{"formula": "Li9SiGe2", "sg": "Immm, no. 71", "xc": "PBEsol", "remark": "doubtful", "unit-cell edge length b [angstrom]": 6.194, "mean separation ⟨d⟩ between germanium and its 8 closest neighbors [angstrom]": 2.681}
{"formula": "CdInSbSe", "case": "film, in (11-20) orientation,, about 9 Å thick (on the ordered crystal's own axes)", "xc": "HSE06", "ionization potential (IP) [eV]": 5.47}
{"formula": "PdAu3Cu3Sn5", "sg": "Cm, no. 8", "case": "neutral Cu vacancy defect (next to 1 Au, 1 Cu, 1 Pd and 5 Sn), 36-atom cell", "xc": "r2SCAN+SOC", "density of states N(E) averaged over approximately EF ± 0.4 eV [states/eV per atom]": 0.380}
{"formula": "Cs2AsF5", "sg": "I4mm", "xc": "PBEsol", "remark": "doubtful", "hole effective mass (harmonic mean over directions) [m0]": 7.623}
{"formula": "PbSn2ZnSe2S2", "sg": "P1, no. 1", "xc": "PBEsol", "mean atomic volume [Å3/atom]": 25.6}
{"formula": "FePtCu", "sg": "Imm2", "case": "(100) surface, 5.4 Å film", "xc": "HSE06", "theoretical bandgap energy [eV]": 0.00}
{"formula": "(10-10)-oriented ordered ZrNi2In0.5Ga0.5 surface", "sg": "P-3m1, no. 164", "case": "10.8 Å film", "xc": "HSE06", "density of states N(E) averaged over approximately EF ± 0.2 eV [states/eV per atom]": 0.406}
{"formula": "ScBi2SbTe6", "sg": "Pm, no. 6", "case": "nanosheet, 2 layers", "xc": "HSE06+D3", "remark": "doubtful", "electron affinity χ [eV]": 4.69}
{"formula": "(010)-oriented Nb3WMo6 surface", "sg": "P21/m, no. 11", "case": "9.0 Å film", "xc": "PBEsol", "surface energy γ [J/m^2]": 3.01}
{"formula": "double perovskite Ba2YSbO6", "sg": "Fm-3m", "case": "Sn substituting for Sb, 1 in 4", "xc": "rMS-RPBEl", "remark": "doubtful: it includes the strain energy of another functional's geometry", "ΔE_sub [eV]": 1.89}
{"formula": "Sr3Cu2O5", "sg": "Immm", "case": "(010) surface, 7.8 Å film", "xc": "PBEsol", "electron affinity χ [eV]": 3.68}
{"formula": "(100)-oriented BaAg2InSe4 surface", "sg": "I-42m, no. 121", "case": "3.6 Å film", "xc": "r2SCAN", "theoretical bandgap energy [eV]": 0.00}